Computed values

Ni-Cu-In compound NiCu5In2 (space group P4/mmm, no. 123) by DFT (r2SCAN) → Im ε_inter at ħω = 3 eV 9.2, Im ε_inter at ħω = 5 eV 7.3
Ti-Ni-Zn compound Ti2Ni9Zn (space group P4/mmm, no. 123) by DFT (r2SCAN) → Im ε_inter at ħω = 3 eV 19, Im ε_inter at ħω = 5 eV 7.5
Nb-Pd compound Nb2Pd (space group Fmmm, no. 69) by DFT (r2SCAN) → Im ε_inter at ħω = 0.5 eV 59, Im ε_inter at ħω = 0.75 eV 50, Im ε_inter at ħω = 1 eV 43, Im ε_inter at ħω = 1.25 eV 45, Im ε_inter at ħω = 1.5 eV 44, Im ε_inter at ħω = 2 eV 31
Mg-Ni-In compound MgNi6In5 (space group Immm, no. 71) by DFT (r2SCAN) → Im ε_inter at ħω = 0.5 eV 22, Im ε_inter at ħω = 0.75 eV 5.6, Im ε_inter at ħω = 1 eV 5.5, Im ε_inter at ħω = 1.25 eV 7.1, Im ε_inter at ħω = 1.5 eV 8.3, Im ε_inter at ħω = 2 eV 8.9
strontium copper germanide (SrCuGe2) (space group Cmcm, no. 63) by DFT (r2SCAN) → Im ε_inter at ħω = 3 eV 12, Im ε_inter at ħω = 5 eV 7.2
Hf-Zr compound HfZr5 (space group P-62m, no. 189) by DFT (r2SCAN) → Im ε_inter at ħω = 0.5 eV 35, Im ε_inter at ħω = 0.75 eV 56, Im ε_inter at ħω = 1 eV 42, Im ε_inter at ħω = 1.25 eV 37, Im ε_inter at ħω = 1.5 eV 38, Im ε_inter at ħω = 2 eV 29
Mg-Pd-Sn compound MgPd2Sn (space group Fm-3m, no. 225) by DFT (r2SCAN) → Im ε_inter at ħω = 0.5 eV 18, Im ε_inter at ħω = 0.75 eV 4.1, Im ε_inter at ħω = 1 eV 1.9, Im ε_inter at ħω = 1.25 eV 1.0, Im ε_inter at ħω = 1.5 eV 0.66, Im ε_inter at ħω = 2 eV 1.5
Ca-Cu-Ag compound Ca5Cu2Ag (space group I4/mcm, no. 140) by DFT (r2SCAN) → Im ε_inter at ħω = 3 eV 3.2, Im ε_inter at ħω = 5 eV 3.0